{"compound": "Rb2AuCl", "space_group": "P4/mmm", "method": "GGA-PBEsol", "remark": "without LO-TO splitting", "ω_max(Γ) [cm⁻¹]": 115}
{"compound": "K2CdSnS4", "space_group": "I-42m", "system": "+1% biaxial strain in the (110) plane", "method": "r2SCAN meta-GGA", "remark": "without LO-TO splitting", "ω_max(Γ) [cm⁻¹]": 352}
{"compound": "LiO2Cl", "space_group": "Cmcm", "method": "r2SCAN+D4", "remark": "without LO-TO splitting", "ω_max(Γ) [cm⁻¹]": 848}
{"compound": "strontium hafnate (SrHfO3)", "space_group": "Cmcm", "method": "r2SCAN meta-GGA", "remark": "without LO-TO splitting", "ω_max(Γ) [cm⁻¹]": 824}
{"compound": "InAl3P2Sb2", "space_group": "R3m", "method": "r2SCAN meta-GGA", "remark": "without LO-TO splitting", "ω_max(Γ) [cm⁻¹]": 432}
{"compound": "Sr2AlBiO6", "space_group": "I4/m", "method": "HSE06 hybrid DFT", "remark": "without LO-TO splitting", "ω_max(Γ) [cm⁻¹]": 755}
{"compound": "Pt2Cu5Ni", "space_group": "I4/mmm", "system": "+2% biaxial strain in the (100) plane, other dimensions held", "method": "r2SCAN meta-GGA", "remark": "without LO-TO splitting", "ω_max(Γ) [cm⁻¹]": 236}
{"compound": "L12-ordered CoPt3", "system": "+3.6% shear strain between [110] and [001]", "method": "HSE06 hybrid DFT", "remark": "without LO-TO splitting", "ω_max(Γ) [cm⁻¹]": 211}